Computed values

GAM gives a Cl atom occupying an O lattice site in corundum-type vanadium trioxide [R-3c] (1-in-24 replacement) (remark: doubtful: it includes the strain energy of another functional's geometry) a substitutional energy of 3.79 eV.

r2SCAN-L predicts that an Au atom occupying a Pt lattice site in ZrTi2PtSi4 [Pm] (1-in-4 replacement) (remark: doubtful: it includes the strain energy of another functional's geometry) has a substitutional energy of 1.14 eV.

PET-OMat-S (machine-learned potential) predicts that In substituting for Zn in La2FeZnC [P4/mmm] (1 in 6) has a substitutional energy of -0.13 eV.

MS-B86bl gives an O atom occupying a N lattice site in Ca2IrInN [P4/mmm] (1-in-6 replacement) (remark: doubtful: it includes the strain energy of another functional's geometry) a substitutional energy of -1.70 eV.

MS1 predicts that a Nb atom occupying an In lattice site in Ti2InN [P6_3/mmc] (1-in-8 replacement) (remark: doubtful: it includes the strain energy of another functional's geometry) has a substitutional energy of 0.67 eV.

HSE06 hybrid DFT gives a substitutional Nb atom in gold [Im-3m] (1-in-32 replacement) (remark: doubtful: it includes the strain energy of another functional's geometry) a substitutional energy of 0.33 eV.

DFT-LDA gives a Ge atom occupying an Al lattice site (9-fold site) in Ti6Rh7Al16 [Fm-3m] (1-in-16 replacement) (remark: doubtful: it includes the strain energy of another functional's geometry) a substitutional energy of -0.18 eV.

r2SCAN meta-GGA gives a Ru atom occupying a Pt lattice site in pyrite platinum pernitride (1-in-8 replacement) a substitutional energy of 0.80 eV.

r2SCAN+SOC predicts that a Re atom occupying a Pd lattice site in pyrite-type palladium diselenide (1-in-8 replacement) has a substitutional energy of 0.31 eV.

r2SCAN meta-GGA gives a Sb atom occupying a Sn lattice site (site 4 of 4) in Ag9Cu3Sn4 [Pm] (1-in-8 replacement) a substitutional energy of 0.10 eV.

HSE06 hybrid DFT gives a Ti atom occupying a Si lattice site in akimotoite (magnesium metasilicate) [R-3] (1-in-14 replacement) (remark: doubtful: it includes the strain energy of another functional's geometry) a substitutional energy of -0.79 eV.

PET-OMat-S (machine-learned potential) predicts that Bi substituting for Al in RuAl2 [Fddd] (1 in 16) has a substitutional energy of 3.43 eV.

HSE06 hybrid DFT gives In substituting for Pd (next to 3 Al and 8 Mg) in Mg4Pd2GaAl [P-6m2] (1 in 8) (remark: doubtful) a substitutional energy of 2.32 eV.

MACE-MPA-0 (machine-learned potential) predicts that an As atom occupying a S lattice site (site 3 of 7) in TaMo3S7Se [P3m1] (1-in-28 replacement) (remark: doubtful: it includes the strain energy of another functional's geometry) has a substitutional energy of 1.36 eV.

HSE06 hybrid DFT predicts that a Br atom occupying an I lattice site (next to 1 Bi, 4 I, 4 O and 4 Y) in a sheet of YBiO2I2 (1-in-8 replacement) (remark: doubtful: it includes the strain energy of another functional's geometry) has a substitutional energy of -0.56 eV.

optB88-vdW gives a Cd atom occupying a Ca lattice site in CaFePN [P4/nmm] (1-in-8 replacement) (remark: doubtful: it includes the strain energy of another functional's geometry) a substitutional energy of 4.20 eV.

MACE-MPA-0+D3(BJ) (machine-learned potential) gives I substituting for Te in ZnSb2Te [R3m] (1 in 7) a substitutional energy of -0.62 eV.

r2SCAN+D3(BJ)-ATM+SOC gives a Li atom occupying an Au lattice site in Nb3Au2 [I4/mmm] (1-in-10 replacement) a substitutional energy of 0.53 eV.

r2SCAN meta-GGA gives a P atom occupying a N lattice site in Ti4WC4N [R-3m] (1-in-4 replacement) a substitutional energy of 3.52 eV.

r2SCAN meta-GGA predicts that Zr substituting for Ti in CrTi2Ge2 [P4/mbm] (1 in 12) has a substitutional energy of -0.08 eV.

PET-OMAD-S (machine-learned potential) gives Br substituting for Te (site 5 of 5) in MgHg4Te5 [Cm] (1 in 15) a substitutional energy of -0.78 eV.

SevenNet-0+D3(BJ) (machine-learned potential) predicts that a La atom occupying an Y lattice site in a sheet of yttrium(III) iodide (1-in-8 replacement) has a substitutional energy of -0.28 eV.

DFT (PBEsol) gives an In atom occupying a Sn lattice site in Ga2SnBi2 [I4/mmm] (1-in-5 replacement) a substitutional energy of 0.06 eV.

HSE06 hybrid DFT predicts that Mn substituting for Hg in β-HgS [F-43m] (1 in 16) (remark: doubtful: it includes the strain energy of another functional's geometry) has a substitutional energy of -1.83 eV.

DFT (PBEsol) predicts that Rb substituting for Ba in Ba3SrAs [R-3m] (1 in 21) has a substitutional energy of 0.75 eV.

HSE06 hybrid DFT gives a Mo atom occupying a Nb lattice site (site 3 of 4) in Ta3Nb5P8 [Amm2] (1-in-10 replacement) (remark: doubtful: it includes the strain energy of another functional's geometry) a substitutional energy of 0.98 eV.

SCAN+rVV10 gives a Ca atom occupying a Nb lattice site in D022 niobium trialuminide (1-in-9 replacement) (remark: doubtful: it includes the strain energy of another functional's geometry) a substitutional energy of 2.58 eV.

rVV10 predicts that a vanadium atom occupying a Mo lattice site in W2TiMoS8 [P3m1] (1-in-4 replacement) has a substitutional energy of 0.02 eV.

optB88-vdW gives a Sb atom occupying an As lattice site in AsP3 [Cm] (1-in-12 replacement) (remark: doubtful: it includes the strain energy of another functional's geometry) a substitutional energy of 0.35 eV.

DFT (PBEsol) predicts that an Al atom occupying a Mg lattice site in Mg3Zr4 [P6_3/m] (1-in-12 replacement) has a substitutional energy of -0.62 eV.

r2SCAN meta-GGA gives Re substituting for Mn in Mn4Ir7Ge6 [Im-3m] (1 in 8) (remark: not the ground state) a substitutional energy of 2.23 eV.

DFT-LDA gives an Al atom occupying a Pb lattice site (site 2 of 2) in Pb3SnS4 [Cmmm] (1-in-12 replacement) a substitutional energy of -0.26 eV.